Calculations on Li₂MgZrSe₄ (No. 10) with HSE06 yield a calculated Eg of 1.24 eV.